DFT results

formula & system & functional & remark & result \\
\hline
sphalerite (ZnS) & silver interstitial defect, in the energetically most favorable arrangement on its migration route & PBEsol & a rival form or path lies close; not checked against measurements & isotropic principal value of the elastic dipole (positive if it expands the crystal) (charge +1, Fermi level at the valence band top) 9.5 eV \\
Ge-I & vanadium interstitial defect, lowest formation energy configuration for each q & r²SCAN & - & isotropic principal value of the elastic dipole (positive if it expands the crystal) (charge +2, Fermi level at the valence band top) 6.5 eV \\
c-Si & selenium substitutional next to a hydrogen interstitial defect, lowest formation energy configuration for each q & r²SCAN & - & isotropic principal value of the elastic dipole (positive if it expands the crystal) (charge 0) 5.2 eV \\